Computed values

Q: What does DFT-PBE give for a (110)-oriented surface of ScYN₂ (P4/mmm, tetragonal) (slab thickness = 7.0 Å)?
A: The ionization energy is 3.1 eV.

Q: What does EAM (force field) give for a (001)-oriented surface of W₂Ta (Fmmm, orthorhombic) (slab thickness = 13.6 Å)?
A: The specific surface energy is 2.5 J/m^2.

Task: estimate the SevenNet-0 (machine-learned potential) result for SrPb2F6 (P-3m1).
Answer: elastic constant C44 28.25 GPa, maximum phonon frequency at Γ (simulation cell) 301.6 cm⁻¹, Voigt-Reuss-Hill Poisson ratio ν_VRH 0.312, polycrystalline P-wave velocity 3.846 km s⁻¹, transverse wave speed cT in a polycrystalline solid 2.011 km s⁻¹ and Debye temperature from elastic constants 257.7 K

Task: estimate the DFT-PBEsol result for a (100)-oriented surface of ordered W₀.₅Mo₀.₅Si₂ (C2/m, monoclinic) (slab thickness = 11.7 Å).
Answer: mean NN distance 2.549 Å, film thickness (nucleus to nucleus) 10.23 Å and minimum distance between any two atoms 2.511 Å